Computed values

| Formula | System | Theory | Remark | Result |
|---|---|---|---|---|
| AlEt3 adsorbed on amorphous Al2O3 with 7.2 OH per nm² | coverage 0.90 per nm², intact | r2SCAN+rVV10 | one small patch, and a learned potential made the glass; the surface is metastable, as it has a lower form | deformation energy of the surface 0.30 eV; deformation energy of the adsorbate 0.46 eV; interaction energy of the deformed adsorbate and surface -2.78 eV; nonlocal dispersion term of the adsorption energy -0.54 eV |
| H_i near the a-Al2O3/a-InGaZn4O7 interface | site in a-Al2O3 at 4.5 Å from interface no. 1, bound to 1 O in the +1 state and to 2 Al in the -1 state | r²SCAN | one site in one model; shallow levels aren't counted | stable charge across the gap of amorphous InGaZn4O7 1 e |